DFT results

crystal  space group  system  theory  result
CaZn(CO3)2  R-3  (10-14) surface  r²SCAN  E_vac − E_VBM 6.50 eV
ordered VSe0.75S0.25  P-6m2  -  r²SCAN  highest magnetic moment on any atom 2.38 Bohr magnetons; saturation magnetisation μ_0M_s 0.00 T; energy advantage of parallel spin alignment over the best alternative arrangement -263 meV per magnetic atom
Se4S  P3221  -  r²SCAN  rigidity modulus 7 GPa; tensile modulus 18 GPa
Ni3O4  Cmmm  (201) surface  the study of adsorption in HSE06 (starting from r2SCAN's structures)  HSE06 ΔE_ads(H) -2.16 eV